Relaxed structures from a DFT study of an As vacancy near the interface of Al2O3 on cation-terminated In0.5Ga0.5As(001)

They can include metastable forms and reference structures, such as a clean host or a free molecule. Learned potentials proposed many of the starting structures, and made any amorphous part.

A periodic cell (Al116As95Ga56H4In56O196, net moment 1 μB), relaxed in HSE06:
523
Lattice="11.849 11.7451 0 -11.849 11.7451 0 0.4268 0.5867 31.418" pbc="T T T"
In -5.342 5.618 0.039
In -5.352 17.39 0.012
Ga -2.763 3.137 0.104
O -4.001 10.562 0.138
O 7.863 10.578 0.118
In 0.509 11.833 0.083
In -11.377 11.858 0.061
Ga -2.778 14.869 0.068
Ga 2.658 3.322 0.241
Ga 2.674 15.039 0.246
In -0.42 6.585 0.273
In -0.445 18.353 0.272
In -5.718 11.783 0.478
In 6.136 11.787 0.458
Ga 2.928 9.145 0.829
Ga -8.951 9.162 0.841
Ga -2.893 9.247 0.843
Ga 8.958 9.262 0.836
As 4.393 4.739 1.521
As 4.391 16.466 1.537
As -1.599 16.443 1.648
As -1.591 4.705 1.673
As -4.201 13.537 1.657
As 7.647 13.532 1.664
As -4.319 19.191 1.75
As -4.322 7.438 1.768
As 1.554 7.455 1.821
As -10.166 13.405 1.821
As 1.696 13.394 1.838
As 1.537 19.201 1.824
As -1.303 10.753 1.873
As 10.544 10.758 1.876
As -7.432 10.607 2.018
As 4.432 10.605 2.006
In 0.046 3.197 3.124
In 0.041 14.946 3.108
In -5.921 14.997 3.075
In 5.929 14.983 3.092
Ga 3.104 6.068 3.2
Ga -2.824 12.089 3.226
Ga 9.02 12.082 3.234
Ga 3.092 17.809 3.201
Ga -2.958 6.056 3.27
In -5.856 8.942 3.29
In 6.001 8.939 3.284
In 0.084 9.095 3.307
Ga -2.963 17.799 3.251
In 0.071 20.842 3.315
Ga -8.85 12.078 3.404
Ga 3.013 12.06 3.409
As 1.688 4.609 4.636
As -4.215 10.516 4.627
As 7.634 10.504 4.635
As 1.674 16.348 4.641
As -1.536 1.815 4.719
As -4.324 4.596 4.706
As -1.538 7.559 4.686
As 4.344 7.573 4.739
As -7.386 13.533 4.717
As 4.468 13.514 4.732
As -1.533 13.569 4.713
As -4.329 16.35 4.697
As -1.555 19.301 4.685
As 4.333 19.316 4.738
As -10.174 10.521 4.797
As 1.687 10.51 4.8
In 0.101 6.099 6.123
Ga -2.888 9.056 6.145
In 6.036 11.948 6.145
In -5.815 11.973 6.127
In 0.079 17.841 6.125
In 0.034 0.284 6.171
Ga -2.922 3.193 6.207
Ga 3.038 3.196 6.176
In -5.879 6.104 6.169
In 5.974 6.107 6.177
Ga 8.948 9.043 6.162
Ga -8.831 9.051 6.24
In 0.043 12.033 6.155
Ga 3.029 14.925 6.173
Ga -2.925 14.95 6.197
Ga 3.029 9.043 6.251
As 1.663 1.726 7.637
As -1.512 4.658 7.625
As -4.274 7.595 7.61
As 7.565 7.589 7.646
As -7.427 10.536 7.631
As -1.532 10.532 7.615
As 10.305 10.522 7.628
As -4.262 13.447 7.647
As 1.667 13.451 7.647
As -1.538 16.413 7.643
As 4.381 16.386 7.644
As 4.386 4.653 7.659
As 1.654 7.553 7.663
As 4.432 10.513 7.66
As 7.589 13.424 7.656
As 1.636 19.304 7.653
In 0.067 3.186 9.123
Ga -2.889 6.131 9.069
Ga 3.016 6.088 9.142
In -5.862 9.051 9.103
In 0.048 9.054 9.089
Ga -8.816 11.991 9.091
Ga -2.885 11.985 9.107
Ga 3.036 11.964 9.116
Ga 8.954 11.964 9.134
In -5.852 14.931 9.111
In 0.055 14.922 9.102
In 5.976 14.901 9.097
Ga 3.014 17.836 9.107
Ga -2.915 17.87 9.123
In 0.031 20.788 9.101
In 5.969 9.019 9.164
As -4.256 4.65 10.522
As -10.215 10.527 10.546
As 4.399 19.289 10.55
As 1.642 4.655 10.616
As 4.383 7.517 10.639
As -1.533 7.575 10.553
As -4.259 10.513 10.561
As 1.666 10.474 10.574
As 7.581 10.492 10.604
As -1.515 13.443 10.586
As 4.391 13.442 10.583
As 10.332 13.442 10.593
As -7.447 13.453 10.561
As -4.295 16.42 10.616
As 1.645 16.388 10.584
As -1.531 19.308 10.6
Ga 3.039 3.161 12.028
Ga -2.909 9.026 12.013
In -5.805 12.029 12.021
In 0.105 11.968 12.046
Ga 3.01 14.909 12.036
Ga 8.953 14.95 12.013
Ga -2.879 14.95 12.026
In 6.016 17.838 12.03
Ga 2.984 20.748 11.95
In 0.043 6.144 12.088
Ga 2.955 8.942 12.08
Ga 8.927 8.999 12.063
In 6.002 11.992 12.058
In 11.918 11.975 12.087
In 0.074 17.85 12.086
In 5.946 6.078 12.199
As -7.466 10.473 13.327
As 4.365 10.45 13.41
As -1.511 10.466 13.447
As 1.662 1.773 13.522
As -1.558 4.661 13.526
As -4.23 7.537 13.508
As 10.295 10.471 13.507
As -4.229 13.522 13.511
As 1.656 13.473 13.533
As 7.591 13.526 13.488
As 4.406 16.365 13.481
As 1.658 19.354 13.542
As 4.304 4.553 13.634
As -1.485 16.346 13.559
As -4.225 19.282 13.618
As 1.56 7.561 13.665
In -5.892 9.059 14.815
Ga -8.798 11.919 14.761
Ga -2.77 12.033 14.84
In 5.966 9.098 14.941
Ga 3.025 11.895 14.866
Ga 8.989 12.05 14.896
Ga 3.044 17.824 14.931
In -5.838 14.938 15.048
In 5.938 14.901 15.016
In -0.044 20.716 15.032
In 0.167 3.377 15.053
Ga -2.84 6.133 15.081
In -0.184 8.932 15.103
In 0.088 14.909 15.105
Ga -2.817 17.775 15.079
In 2.596 5.717 15.413
As -4.226 10.573 16.134
As 1.55 22.441 16.242
As 1.571 10.51 16.309
As 7.471 10.754 16.312
As -7.163 13.001 16.298
As 4.487 7.49 16.4
As 4.516 13.155 16.358
As 10.377 13.472 16.432
As 4.488 19.288 16.361
As -1.42 13.263 16.524
As 7.611 16.288 16.501
As 1.774 16.397 16.491
As -4.176 16.275 16.577
As -1.429 19.16 16.665
As -1.451 7.325 16.752
Ga 2.89 20.783 17.375
Ga -3.059 8.98 17.514
Ga 8.822 9.118 17.476
Ga 2.948 8.936 17.588
Ga 3.091 14.599 17.65
In -5.445 6.434 17.79
In 6.457 6.503 17.785
In 0.313 0.567 17.967
In -5.353 11.917 18.036
Ga -2.899 14.555 17.996
Ga 8.858 14.627 18.001
In 0.507 12.121 18.072
Ga 1.996 5.741 18.185
O 1.604 7.628 18.244
Ga -8.378 13.686 18.166
O 1.545 19.73 18.158
In 6.147 12.124 18.307
In 0.524 17.911 18.281
O -4.555 8.191 18.404
O 7.482 8.169 18.423
O 1.663 2.13 18.539
O 1.637 13.823 18.613
O -3.942 13.228 18.93
O 7.886 13.268 18.929
H -2.215 3.758 19.023
O 3.243 9.928 19.027
O -7.41 15.019 19.018
O 4.346 15.077 18.956
H -2.147 15.43 19.039
O -8.984 10.003 19.061
O -3.165 10.18 19.108
O 8.885 10.182 19.083
O 3.452 5.96 19.489
O 3.378 17.761 19.524
O 0.978 4.743 19.593
O -6.097 10.446 19.62
O 4.424 12.462 19.624
O -7.829 12.575 19.63
Al 1.41 20.722 19.583
Al 0.87 8.258 19.682
Al 4.715 4.778 19.811
O -0.575 9.22 19.787
Al -4.674 9.34 19.752
Al 7.38 9.327 19.776
O 5.965 10.37 19.753
O 0.738 16.358 19.764
Al 4.588 16.581 19.794
O -5.722 17.582 19.786
O 6.067 17.592 19.79
O 11.695 11.834 19.924
O -0.254 21.133 19.882
Al 1.258 3.024 20.007
O -0.185 11.666 19.973
Al -1.714 10.648 20.111
Al 10.277 10.675 20.133
Al 4.207 10.781 20.148
Al -7.836 10.864 20.105
Al 1.19 14.694 20.078
O -0.018 18.718 20.462
Al 4.425 13.997 20.585
O -0.023 7.062 20.666
Al 8.067 13.257 20.745
Al -7.406 14.021 20.715
O -0.278 2.614 20.766
O 2.247 8.298 20.847
Al -3.804 13.209 20.756
O -0.338 14.214 20.824
O -5.532 13.934 20.934
O 6.329 13.979 20.908
O 2.315 20.068 20.948
Al 3.175 6.852 20.99
Al 3.117 18.548 21.007
O 2.658 2.979 21.098
Al 0.524 5.522 21.138
O -2.246 12.254 21.099
O 9.646 12.293 21.113
O 2.638 14.683 21.1
O 7.289 8.209 21.194
O -4.711 8.273 21.205
Al 0.483 17.264 21.235
Al 6.295 6.723 21.347
Al -0.777 20.104 21.338
Al -5.651 6.725 21.353
Al -0.958 8.42 21.447
O -7.025 15.782 21.425
O 4.792 15.781 21.383
O -2.206 21.303 21.391
O -2.334 9.649 21.487
O -3.24 14.837 21.506
O 8.623 14.883 21.481
Al -0.377 12.549 21.602
Al 11.489 12.661 21.612
O -8.627 10.633 21.77
O 3.276 10.617 21.781
Al -1.5 3.323 21.891
O 2.182 5.668 21.911
O 4.63 6.944 21.928
O -4.458 11.908 21.93
O 7.427 11.981 21.938
Al -1.501 15.012 21.941
Al -5.039 15.422 21.947
Al 6.75 15.461 21.902
O 2.141 17.406 21.998
O 4.566 18.679 21.997
O -0.837 4.955 22.141
O -7.476 12.899 22.205
O 4.364 12.957 22.186
O -0.865 16.653 22.215
O 6.973 17.214 22.34
Al 3.097 4.13 22.445
Al 2.169 9.277 22.354
O -10.536 12.713 22.369
O 1.29 12.654 22.38
Al 3.103 15.83 22.446
O -4.853 17.189 22.362
O -2.035 7.429 22.485
Al -3.44 8.606 22.536
O 0.339 9.119 22.484
O -1.887 19.157 22.471
Al -3.282 20.319 22.496
O 0.395 20.802 22.539
Al 2.205 21.002 22.454
Al 6.049 12.869 22.607
Al -5.796 12.807 22.652
Al -2.819 11.462 22.794
Al 9.05 11.534 22.798
Al -8.948 12.086 22.841
Al 2.927 12.1 22.804
O -0.951 11.457 23.021
O 10.936 11.469 22.998
O -0.777 2.345 23.19
O -0.793 14.092 23.273
Al -1.53 6.045 23.429
O -5.27 14.426 23.382
O 6.59 14.475 23.356
O 2.894 8.101 23.531
Al -1.524 17.779 23.478
O 1.641 3.796 23.598
O 1.647 15.487 23.616
O 2.914 19.865 23.635
O 4.187 4.794 23.701
O -3.312 9.981 23.721
O 8.622 9.992 23.653
O 4.189 16.516 23.698
Al 1.1 2.097 23.771
Al 3.848 6.596 23.812
Al 0.015 10.267 23.817
Al 1.076 13.798 23.779
Al 3.818 18.315 23.814
O -4.184 19.461 23.829
Al 0.009 21.995 23.801
O -4.279 7.708 23.863
O -2.953 12.896 23.945
O 8.911 12.945 23.947
Al -4.505 5.99 24.022
O 1.838 10.34 24.015
Al -4.527 17.765 24.048
O 1.86 22.123 24.039
O -2.842 5.19 24.206
O 2.836 13.029 24.349
O -2.855 16.95 24.253
O -0.083 6.392 24.402
O -5.615 12.194 24.404
O 6.239 12.239 24.375
O -9.009 13.062 24.355
O -0.058 18.101 24.436
Al -4.444 13.501 24.613
Al 7.399 13.55 24.589
Al 1.207 5.157 24.713
O 5.335 6.865 24.697
Al 1.215 16.845 24.732
O 5.263 18.554 24.782
Al -1.499 13.437 24.909
Al 10.365 13.463 24.891
Al 2.434 8.971 25.011
Al -3.669 8.948 25.136
Al 8.23 8.976 25.083
Al 2.438 20.756 25.086
O 0.288 1.5 25.213
O 2.65 6.001 25.22
O -0.797 9.582 25.221
O 0.277 13.189 25.228
Al -6.765 16.393 25.229
Al 5.075 16.463 25.247
O -5.016 16.553 25.235
O 6.849 16.565 25.238
O -0.771 21.33 25.224
O 2.654 17.687 25.256
O -5.479 9.554 25.441
O 6.409 9.587 25.383
O -2.324 19.345 25.548
O -2.364 7.589 25.56
Al -3.265 4.17 25.704
Al -0.429 7.8 25.684
Al -3.274 15.903 25.717
Al -0.407 19.528 25.69
O -1.559 3.397 25.758
O -1.575 15.116 25.801
Al -6.438 8.163 25.928
Al 5.445 8.201 25.868
Al -5.731 11.237 25.896
Al 6.13 11.265 25.851
Al -8.123 13.231 25.889
Al 3.732 13.24 25.87
O -7.192 14.79 25.961
O 4.656 14.814 25.958
O 3.759 8.776 26.136
O -3.973 14.281 26.054
O 7.89 14.293 26.053
O 1.28 8.336 26.152
O 1.28 20.079 26.193
O 3.75 20.543 26.216
O 1.068 4.354 26.29
O -2.075 12.266 26.299
O 9.804 12.278 26.272
O 1.064 16.057 26.319
O 4.626 11.847 26.532
O -7.235 11.844 26.557
O -3.226 9.719 26.71
O 8.642 9.736 26.675
Al -1.536 10.526 26.694
Al 10.336 10.533 26.683
Al 0.768 1.087 26.828
Al 0.78 12.807 26.834
O 4.553 5.388 26.862
O 4.559 17.126 26.924
Al 2.65 5.145 26.996
O -0.676 6.603 27.037
Al 2.647 16.866 27.022
O -0.674 18.329 27.045
Al -2.436 18.421 27.042
O 0.289 22.955 27.047
Al -0.391 3.704 27.079
Al -2.442 6.679 27.062
O -5.241 7.48 27.099
O 6.611 7.502 27.055
O 0.273 11.193 27.056
O -9.426 13.265 27.119
O 2.432 13.251 27.113
Al -0.395 15.418 27.104
O -4.869 12.079 27.24
O 6.992 12.086 27.206
O -3.112 16.825 27.248
O -3.081 5.063 27.251
Al 8.507 13.049 27.361
Al -3.358 13.065 27.397
Al 2.638 8.133 27.533
Al 2.626 19.866 27.586
Al -6.98 15.447 27.726
Al 4.882 15.429 27.726
O -0.267 2.108 27.855
O 1.956 6.498 27.949
O -0.263 13.817 27.877
Al 7.673 8.87 28.008
O 1.948 18.222 27.978
Al 5.624 6.369 28.09
Al -4.182 8.852 28.051
Al 5.63 18.087 28.137
O 3.123 3.853 28.187
O -0.988 9.46 28.2
O 3.131 15.571 28.208
O -0.986 21.231 28.202
O 4.206 7.606 28.338
Al 5.449 12.143 28.345
Al 0.302 6.242 28.43
O 6.1 9.73 28.421
Al -6.407 12.17 28.374
Al 0.289 17.964 28.444
O -2.953 19.241 28.446
O 4.198 19.332 28.384
O -2.954 7.476 28.482
O -5.742 9.704 28.476
O -6.922 13.887 28.478
O 4.939 13.864 28.467
O 8.844 14.44 28.521
O -3.116 14.459 28.527
O -5.584 16.406 28.453
O 6.303 16.37 28.461
O 2.009 9.546 28.641
Al 0.41 10.411 28.594
Al 0.398 22.198 28.606
O -0.06 4.531 28.671
Al -3.849 16.01 28.713
Al 8.043 15.982 28.717
O -0.069 16.252 28.693
O 1.991 21.307 28.668
O 9.26 12.087 28.825
Al -8.752 13.739 28.756
Al 3.108 13.719 28.751
O -2.583 12.106 28.867
O -8.109 11.938 29.148
O 3.748 11.918 29.131
Al 10.585 13.192 29.214
Al -1.188 13.107 29.252
Al -6.636 8.567 29.435
Al 5.224 8.585 29.393
Al -1.826 20.245 29.44
Al -1.819 8.491 29.459
O -3.353 9.538 29.506
O 8.475 9.534 29.488
O 6.185 7.125 29.729
O -0.358 7.213 29.673
Al -8.795 10.501 29.749
Al 3.062 10.486 29.736
O -0.035 11.745 29.724
O -0.381 18.95 29.671
O -0.07 23.553 29.704
O -5.676 7.1 29.771
Al -3.764 11.182 29.79
Al 8.09 11.182 29.772
O -5.318 12.056 29.848
O 6.537 12.052 29.828
O 1.733 2.164 29.907
O 1.737 13.872 29.908
Al 0.647 3.562 30.016
Al 0.656 15.277 30.025
O -3.531 4.747 30.444
O -3.547 16.516 30.438
O -0.952 2.71 30.555
O -7.664 9.389 30.574
O 4.204 9.38 30.553
O -0.948 14.417 30.554
H -7.725 15.012 30.679
H 4.143 14.972 30.695
O 1.491 4.668 31.073
O 1.505 16.374 31.082
O -1.403 8.772 31.194
O -9.7 10.79 31.226
O 2.169 10.765 31.221
O -1.406 20.541 31.174
